First-principles data

* Ba<sub>3</sub>CrO<sub>5</sub> (space group I4/mcm), neutral O vacancy defect (Vac<sub>O</sub>) (next to 6 Ba), 36-atom cell: r2SCAN net spin moment of the cell 10 μB, largest spin moment on one atom 1.754 μB
* Tb<sub>2</sub>B<sub>2</sub>C<sub>3</sub> (space group Cmmm): HSE06 theoretical band gap 0.00 eV
* Ti3CN2 (space group Cmcm), (001) surface, 8.5 Å film: N12 (remark: doubtful: it includes the strain energy of another functional's geometry) surface energy 1.43 J/m2
* CuZn<sub>3</sub>Ga (space group Cmcm), (100) surface, 4.3 Å film: LDA work function 4.69 eV
* RaB<sub>2</sub>SnO<sub>6</sub> (space group R-3), Zr atom occupying a Sn lattice site (Zr<sub>Sn</sub>), 1 in 7: PET-MAD-S 1.6 (machine-learned potential) substitution energy -5.68 eV
* Cu<sub>2</sub>CdIn<sub>2</sub>Se<sub>5</sub> (space group Cm), (010) surface, 4.1 Å film: N12 theoretical smallest direct gap 0.979 eV
* Ta5CN4 (space group P-6m2), W substituting for Ta (site 3 of 3), 5% W: N12 density of states within about 0.4 eV of the Fermi level 0.229 states/eV per atom
* PdAu<sub>6</sub>In<sub>2</sub> (space group C2/m), (010) surface, 6.2 Å film: HSE06 theoretical band gap 0.00 eV